DFT results

r²SCAN predicts that BaAlSn3 (Cm) has a mean atomic volume of 31.2 Å^3/atom.
r²SCAN predicts that V2SiO4 (Fddd) has a mean atomic volume of 10.7 Å^3/atom.
r²SCAN predicts that AcFeGe2 (Cmcm) has a mean atomic volume of 21.9 Å^3/atom.
r2SCAN+U+rVV10 predicts that NiFe2Cl6 (P2/m) has a mean atomic volume of 23.3 Å^3/atom.